Simulation summary

1. L12 Pt$_{3}$Zn (Pm$\bar{3}$m): HSE06 hybrid DFT lowest optical phonon at the zone centre (negative if imaginary) 111.7 cm⁻¹
2. hexagonal InNi$_{2}$Zr (P6$_{3}$/mmc): MACE-MPA-0 (machine-learned potential) lowest optical phonon at the zone centre (negative if imaginary) 82.18 cm⁻¹
3. LiI (P63/mmc): r2SCAN+D3(BJ)-ATM lowest optical phonon at the zone centre (negative if imaginary) -106.9 cm⁻¹, mean electronic relative permittivity 3.224, long-wavelength refractive index (mean over directions) 1.796, birefringence (extraordinary less ordinary index) 0.102; vs expt.: LiI (Fm-3m): electronic permittivity = 3.8, refractive index = 1.955 (at 589 nm, 298 K)
4. rhombohedral AuLuF$_{6}$ (R$\bar{3}$), on the lattice of YAuF6: r2SCAN meta-GGA (remark: doubtful: it relaxed to a cell whose proportions differ from the given one's by over 8%) lowest optical phonon at the zone centre (negative if imaginary) -237.4 cm⁻¹
5. LaScNi2Ga2 (P-3m1): HSE06 hybrid DFT lowest optical phonon at the zone centre (negative if imaginary) 66.57 cm⁻¹
6. orthorhombic ordered Mg$_{0.8}$Zn$_{0.2}$O (Immm): rigid-ion Morse (force field) lowest optical phonon at the zone centre (negative if imaginary) 158.7 cm⁻¹
7. tetragonal Ga$_{3}$RuFe$_{2}$ (P4/mmm): SevenNet-l3i5 (machine-learned potential) lowest optical phonon at the zone centre (negative if imaginary) 74.27 cm⁻¹
8. Nb3Mo5 (Fmmm): HSE06 hybrid DFT lowest optical phonon at the zone centre (negative if imaginary) 148.9 cm⁻¹
9. Hg3ZnSe4 (Amm2), at 2 GPa: Stillinger-Weber (force field) lowest optical phonon at the zone centre (negative if imaginary) 46.85 cm⁻¹
10. tetragonal CoSc$_{4}$ (I4/m), +0.5% biaxial strain in the (100) plane: MACE-MPA-0 (machine-learned potential) lowest optical phonon at the zone centre (negative if imaginary) 96.29 cm⁻¹
11. Ba2HfO4 (Pbam): SevenNet-l3i5 (machine-learned potential) lowest optical phonon at the zone centre (negative if imaginary) -68.85 cm⁻¹
12. Ca2AuGa3 (Cm), -0.8% uniaxial strain along [001]: DFT (PBEsol) lowest optical phonon at the zone centre (negative if imaginary) 73.75 cm⁻¹
13. hexagonal Ta$_{3}$Te$_{4}$ (P6$_{3}$/m): DFT (PBEsol) lowest optical phonon at the zone centre (negative if imaginary) 50.69 cm⁻¹
14. chalcopyrite CdGeAs$_{2}$ (I$\bar{4}$2d), +3% uniaxial strain along [110]: MACE-MPA-0+D3(BJ) (machine-learned potential) lowest optical phonon at the zone centre (negative if imaginary) 32.66 cm⁻¹
15. L12-ordered CuAu$_{3}$, +2% biaxial strain in the (110) plane: r2SCAN meta-GGA lowest optical phonon at the zone centre (negative if imaginary) 67.80 cm⁻¹
16. Na2LiGaF6 (Fm-3m): DFT (PBEsol) lowest optical phonon at the zone centre (negative if imaginary) -118.6 cm⁻¹, mean electronic relative permittivity 2.076, long-wavelength refractive index (mean over directions) 1.441, birefringence (extraordinary less ordinary index) 0.000
17. tetragonal CaCu$_{2}$SiS$_{4}$ (I$\bar{4}$2m): PET-OMAD-S (machine-learned potential) lowest optical phonon at the zone centre (negative if imaginary) 64.69 cm⁻¹
18. orthorhombic BiN$_{2}$F$_{5}$ (Immm): HSE06+D3(BJ) lowest optical phonon at the zone centre (negative if imaginary) 37.18 cm⁻¹
19. BaSr5Si2O10 (Fmm2), -1.2% biaxial strain in the (001) plane: r2SCAN meta-GGA lowest optical phonon at the zone centre (negative if imaginary) 43.02 cm⁻¹, mean electronic relative permittivity 3.313, long-wavelength refractive index (mean over directions) 1.820
20. monoclinic HgPdTl$_{2}$I$_{6}$ (C2/m): SevenNet-l3i5 (machine-learned potential) lowest optical phonon at the zone centre (negative if imaginary) 13.76 cm⁻¹
21. tetragonal ZnFeY$_{2}$C (P4/mmm), +3.6% uniaxial strain along [110]: PET-OMat-S (machine-learned potential) lowest optical phonon at the zone centre (negative if imaginary) 34.36 cm⁻¹
22. orthorhombic SnInZr (Cmcm): DFT (PBEsol) lowest optical phonon at the zone centre (negative if imaginary) 66.40 cm⁻¹
23. rhombohedral ordered In$_{0.5}$Al$_{0.5}$P$_{0.25}$Sb$_{0.75}$ (R3m): MACE-MPA-0 (machine-learned potential) lowest optical phonon at the zone centre (negative if imaginary) 30.22 cm⁻¹
24. trigonal AlB$_{2}$N$_{3}$ (P3m1), at 10 GPa: r2SCAN meta-GGA lowest optical phonon at the zone centre (negative if imaginary) 245.2 cm⁻¹, mean lattice thermal conductivity at 300 K 151.0 W/(m K), lattice thermal conductivity across the c axis at 300 K 171.5 W/(m K), lattice thermal conductivity along the c axis at 300 K 109.9 W/(m K), mean lattice thermal conductivity at 300 K with a single isotope of each element 164.0 W/(m K)